HSE06 on r²SCAN geometries gives an added La atom in a-Si4O5N2 (mean over cells' lowest sites) (remark: not checked against measurements; a learned potential made the glass; charge or spin leaves the guest in some cells) a transition level above valence band (+1/0) of 4.33 eV.

LAK ΔSCF on r²SCAN geometries predicts that an O atom (bonded to 3 Hf at 2.01 to 2.22 Å; 2.9 Å from the defect's centre; 4.8 Å into the monoclinic HfO2(001) from the electrode's outer plane) at Cl on O's site (2.2 Å into the monoclinic HfO2(001) from the electrode's outer plane) in a stack of Ti3AlC(001)/m-HfO2(001)/Ti3AlC(001) stack (remark: atoms' shifts narrowly missed their lab check; one small model of the interface; the stack's own moments are left out; the shift's zero is unsure by a few tenths of an eV) has a core-level O 1s binding-energy shift (relative to the mean line 3 to 5.5 Å from the metal in the monoclinic HfO2(001) without the defect) of -0.30 eV.

rev-vdW-DF2 predicts that the dissociation of adsorbed H2O2 into OOH* and H* on Rh(111) bearing 1.3 hexafluoroacetylacetonate per nm² (1.57 nm² cell, hfac: hexafluoroacetylacetonate) (remark: this method missed its lab check on clean surfaces' barriers; any barrier to entering the layer is left out; only an estimate, as no saddle converged; a reactant or product has no intact minimum) has an energy of the transition state relative to the gas-phase reactant of -0.17 eV.

PBEsol predicts that an ordered alloy with Al substituting for 1 of 16 Ge atoms in Ge [Fd-3m] (neutral Ge15Al cell of symmetry F-43m, in tension along [111], other stresses relaxed) has a true tensile stress (at 1% tensile strain) of 1.04 GPa, a true tensile stress (at 2.5% tensile strain) of 2.70 GPa, a true tensile stress (at 5% tensile strain) of 5.48 GPa, a true tensile stress (at 7.5% tensile strain) of 7.79 GPa, a true tensile stress (at 10% tensile strain) of 9.92 GPa and a true tensile stress (at 12.5% tensile strain) of 11.7 GPa.

HSE06 predicts that the Zn_{Al}-Zr_{Al} associate in aluminum nitride AlN (charge +1, spin 1/2, about Cs symmetry, nucleus: N with 3 Al at 1.90 Å and 1 Zn at 2.18 Å, with the most spin) has a principal ¹⁴N hyperfine value (smallest in size) of -12.5 MHz, a principal ¹⁴N hyperfine value (middle in size) of -12.5 MHz, a principal ¹⁴N hyperfine value (largest in size) of 75.2 MHz and a core-polarization part of the isotropic ¹⁴N hyperfine coupling of -29.1 MHz.

DD-PBE0 on HSE06 geometries predicts that the C_{Al}-Ca_{Al} associate in α-Al2O3 (charge -1, spin 1/2, about C1 symmetry, nucleus: Al with 6 O at 1.80 to 2.10 Å, 3.16 Å from the atom with the most spin) (remark: the isotropic part lacks core polarization) has an isotropic ²⁷Al hyperfine coupling a of 13.8 MHz and an axial ²⁷Al hyperfine coupling b (A∥ = a + 2b) of 1.63 MHz.

HSE06 predicts that interstitial H near the orthorhombic HfO2(100)/amorphous SiO2 interface (0.9 Å into the amorphous SiO2 from interface 1, bonded to 1 O at charge +1, bonded to 1 Si at charge -1) (remark: one site in one model; a metastable level; the H stays a proton, with its electrons on the stack's own atoms; this method missed its lab check) has a transition level above valence band of amorphous SiO2 (0/-1) of 2.80 eV and a transition level below conduction band of amorphous SiO2 (0/-1) of 4.67 eV.

DD-PBE0 on HSE06 geometries gives the Ge_{Ga}-O_{i} associate in beta-Ga2O3 (charge 0, spin 1/2, on the Ga site with 4 O at a mean 1.84 Å, about C1 symmetry, nucleus: Ga with 6 O at 1.94 to 2.10 Å, 2.9 Å from the atom with the most spin) (remark: this charge is never the stable one) a quadrupole coupling eQVzz/h of ⁶⁹Ga of 12.3 MHz and a net spin on the atom (in its Voronoi cell) of -0.004 electrons.

RPBE + harmonic transition-state theory on rescaled rev-vdW-DF2 geometries and vibrations gives inward transport of atomic nitrogen at the NbSi2 (10-12) facet terminated by silicon (the most weakly bound atom of an adsorbed layer of 4.9 N atoms/nm² (5 per cell), with the others left on the surface, from its most stable site on the surface to that up to 2.15 Å deep) (remark: not checked against measurements) a log10 of the rate constant in s⁻¹ (200 °C) of 1.8, a log10 of the rate constant in s⁻¹ (300 °C) of 3.8 and a log10 of the rate constant in s⁻¹ (400 °C) of 5.2.

PBEsol predicts that the point defect S_{Pt} in Pt (remark: this method missed its lab check) has a lowest principal value of the elastic dipole (positive if it expands the crystal) of 3.1 eV, a middle principal value of the elastic dipole (positive if it expands the crystal) of 3.7 eV and a highest principal value of the elastic dipole (positive if it expands the crystal) of 3.7 eV.

r2SCAN gives V_OH defect (one H inside an O vacancy) in a-In-Si-Zn-O with In:Si:Zn = 3:1:2 (charge +1, with H bonded to Zn at 1.72 Å, In at 2.04 Å, and 2.79 Å from the nearest O) (remark: a learned potential made the glass; this method's wavenumbers just missed their lab check) a highest harmonic wavenumber of H of 1378 cm-1 and a Bader charge of H of -0.48 e.

RPBE predicts that Ta diffusion along the (10-13)[1-210] symmetric tilt grain boundary in hcp Ru (remark: the same calculation in r2SCAN missed its lab check) has a migration barrier of the pair of substitutional Ta and a vacancy on Ru sites (along [1-210]) of 1.36 eV and a migration barrier of the pair of substitutional Ta and a vacancy on Ru sites (along [30-3-2]) of 2.83 eV.

RPBE//r²SCAN+rVV10 predicts that the removal of one surface atom as CBr4(g) on diamond(100)-(2×1), with one H on each dimer atom, after replacing 7.9 H per nm² by Br (1.01 nm² cell) (remark: not checked against measurements; an upper bound) has a removal energy (at the easiest site found, with any ligands taken from the surface) of 6.02 eV.

harmonic transition-state theory on RPBE//rev-vdW-DF2 gives the reaction TiCpCl3* → TiCpCl2* + Cl* on Al-terminated γ-TiAl(110) precovered with 7.3 CH3 per nm² (1.37 nm² cell) (remark: the surface itself rearranges; counts from the reactant's rearranged layer; any barrier to entering the layer is left out; may be too fast, as any rise to the separated fragments isn't counted) a log10 of the reaction probability per collision from the gas (300 °C, if the layer doesn't block it) of -25.0.

G0W0 from r²SCAN + r²SCAN+rVV10 relaxation energies gives interstitial B in GeAsSe [Pnna] (remark: a lower state may be missing; a charge may not be stable; not converged with the cell's size; not checked against measurements) a transition level above valence band (0/-1) of 1.53 eV and a transition level above valence band (-1/-2) of 2.23 eV.

HSE06 predicts that the Sn_{Hf}-Y_{Hf} associate in monoclinic HfO2 [P2_1/c] (charge 0, spin 1/2, about C1 symmetry, nucleus: Hf with 7 O at 2.03 to 2.20 Å, 2.2 Å from the atom with the most spin) (remark: the isotropic part lacks core polarization) has an isotropic ¹⁷⁷Hf hyperfine coupling a of -10.3 MHz and an axial ¹⁷⁷Hf hyperfine coupling b (A∥ = a + 2b) of -0.51 MHz.

HSE06 predicts that the Mg_{Zr}-Sc_{Zr} associate in m-ZrO2 (in its lowest form at each charge) (remark: the pair may not be bound; not checked against measurements) has a lowest principal value of the elastic dipole (positive if it expands the crystal) (charge -3, Fermi level at the valence band top) of -4.9 eV, a middle principal value of the elastic dipole (positive if it expands the crystal) (charge -3, Fermi level at the valence band top) of -2.0 eV and a highest principal value of the elastic dipole (positive if it expands the crystal) (charge -3, Fermi level at the valence band top) of 10.0 eV.

harmonic transition-state theory on r²SCAN+rVV10//rev-vdW-DF2 predicts that the reaction Co(tmeda)Cl2* → CoCl2* + tmeda* on Si-terminated CoSi2(111) (tmeda: tetramethylethylenediamine) (remark: the same calculation in rev-vdW-DF2 missed its lab check on barriers; a lower minimum than the products' lies just after the saddle) has a log10 of the backward rate constant in s⁻¹ (300 °C, per site at unit coverages) of 4.7.

a mean-field microkinetic model on optB88-vdW//rev-vdW-DF2 (worse than guessing on published processes) predicts that thermal ALD of Al3Sc on Al/Sc-terminated Al3Sc(111) from Sc(Me-amd)Cp2, then Al(CH3CH(CH2)CH3)3 (doses: 10 Pa for 2 s then 100 Pa for 10 s, with 5 s purges, Me-amd: N,N'-dimethylacetamidinate) (remark: this model missed its lab check; the model has no sink for the precursor's carbon, so any that stays limits growth; saturation is unsure, as dense layers rebuild the surface; the cycles deposit an excess of the co-reactant's metal, with solid AlN favoured; the co-reactant alone keeps depositing its own metal) has a net Sc growth per cycle (300 °C) of 0.020 atoms/nm².

ωB97X-D3(BJ) predicts that gaseous MoH(SiHCl2)(C6H6)(CO)2 has a dipole moment of 7.59 D.

LAK on r²SCAN geometries predicts that an O atom (bonded to 3 In; 3.58 Å from the defect) at an O vacancy holding two H (charge 0; as two H on metals; the missing O was bonded to 3 In; nearest metals In at 2.2 Å, In at 2.3 Å, In at 2.4 Å, In at 3.2 Å and In at 3.2 Å) in amorphous In2O3 (remark: such values missed their lab check; a learned potential made the glass) has a quadrupole coupling C_Q of ¹⁷O of 4.20 MHz.

r2SCAN gives an O atom (bonded to 1 In, 2 Ga and 1 Zn; 3.03 Å from the defect) at an O vacancy holding one H (charge +1; as H on metal; the missing O was bonded to 3 In; nearest metals In at 2.1 Å, In at 2.2 Å, In at 2.6 Å, Ga at 2.7 Å and Ga at 3.2 Å) in a-In–Ga–Zn–O with cation ratio In:Ga:Zn = 2:1:3 (remark: not checked against measurements; a learned potential made the glass; without the cell's charged background, about 0.2 eV higher per unit of positive charge; with the core hole its sign may differ) an initial-state O 1s binding-energy shift (relative to its element's mean in the defect-free film) of 0.43 eV and an initial-state O 1s binding-energy shift (relative to the same atom without the defect) of 0.13 eV.

PBEsol predicts that polar orthorhombic (Pca21) Hf0.5Zr0.5O2 with Ce on 12.5% of the cation sites ((001) film at -2% biaxial strain, one quasi-random Hf14Zr14Ce4O64 cell, uniform polarization reversal through the tetragonal structure) (remark: not checked against measurements) has a switching barrier of 34.4 meV per formula unit, an energy of the reversed state relative to the start, with the dopants left in place of 4.9 meV per formula unit and a spontaneous polarization (half the charge switched along c) of 53.3 μC/cm².

HSE06-D3(BJ)//r²SCAN+rVV10 predicts that the reaction O-H* + O-B(OEt)2* → (O)2B(OEt)* + EtOH (later ligand exchange; following O-H* + B(OEt)3 → O-B(OEt)2* + EtOH; the grafted B is bonded to one O of the surface) on amorphous SiO2 with 4.1 OH per nm² (1.45 nm² cell) (remark: one patch of a glass that a learned potential made) has a lowest unoccupied level of the slab (after the step, with any gaseous product gone, relative to vacuum) of -1.47 eV.